Simulation summary

## PuIr3B2 (space group P6/mmm)
DFT (PBEsol) results
calculated density: 17.69 g/cm^3
average nearest-neighbor distance: 2.293 Å
lattice parameter a: 5.618 Å
lattice parameter c: 2.893 Å
average of the 4 shortest interatomic distances from the Ir site: 2.173 Å

## C10H12O8 (space group #2), at 6 GPa
MGGAC results
conduction-band effective mass: 3.69 m_e

## Zn4HgS2Te3 (space group Cm)
DFT (PBEsol) results
conduction-band effective mass: 0.08 m_e

## C8H2I4O4 (space group #12), at 4.5 GPa
r2SCAN meta-GGA results
hole effective mass m_h* harmonically averaged over directions: 0.679 m_e